First-principles data

| crystal | space group | system | theory | remark | result |
|---|---|---|---|---|---|
| AuCoMg4Li2 | R-3m, #166 | - | PBEsol | - | calculated E_gap 0.00 eV |
| SnSb | - | (100)-oriented film, about 15 Å thick, with silicon in place of the outermost tin | PBEsol | doubtful | DOS near E_F (about ±0.2 eV) 0.384 states/eV per atom |
| (001) Ta2HfSi6 surface | C222, #21 | 13.3 Å thin film | PBEsol | - | surface energy per unit area 2.61 J/m2 |
| GaScAl2Mg6O12 | Pm, #6 | - | MACE-MPA-0 (machine-learned potential) | - | Hill-averaged shear modulus G_H 35.93 GPa; Young's modulus (Voigt–Reuss–Hill average) 99.47 GPa; Γ-point frequency of the computational cell's topmost phonon branch 754.0 1/cm; excess enthalpy over a mechanical mixture of R3m Mg3AlGaO6 and R3m Mg3AlScO6 -4.217 meV atom⁻¹; Poisson's ratio (Voigt–Reuss–Hill average) 0.384; longitudinal sound velocity v_l (polycrystalline) 7.612 km s⁻¹ |
| VMo2WS6O2 | Cm, #8 | - | PBE+D3(BJ) | - | ρ 5.587 g/cm³; mean distance to the closest neighbouring atom 2.203 Å; cell parameter a 24.32 Å; length of lattice vector b 3.056 Å; c 5.293 Å; β angle of the conventional unit cell 100.4 deg |
| (001) ZnMn2S3 surface | Immm, #71 | 10.7 Å thin film | PBEsol | not the ground state | DOS near E_F (about ±0.2 eV) 0.483 states/eV per atom; DOS spin polarization near E_F -3.66 %; highest spin moment of any atom 3.900 μ_B |
| Ru | - | (111) film, about 13 Å thick, with Rh for the outermost Ru | LDA | - | mean distance to the closest neighbouring atom 2.615 Å; out-of-plane distance between the outermost atoms 10.71 Å; nearest-neighbor distance between a substituted site and the rest of the film 2.615 Å |
| Pt2MoSi3 | Pmc21, #26 | Si-site Ge (next to 2 Mo, 4 Pt and 2 Si), substitution level 1/12 | MACE-MPA-0 (machine-learned potential) | - | substitutional energy 0.59 eV |